Calculated properties

According to r²SCAN+rVV10, a single sulfur atom on the (110) face of tantalum has a distance to the nearest Ta atom (at the easiest hop's saddle) of 2.39 Å, a height above the clean surface's outermost atom (at the easiest hop's saddle) of 1.81 Å, a Bader charge (at the easiest hop's saddle) of -1.03 e and a magnitude of its Hirshfeld spin moment (at the easiest hop's saddle) of 0.00 μB.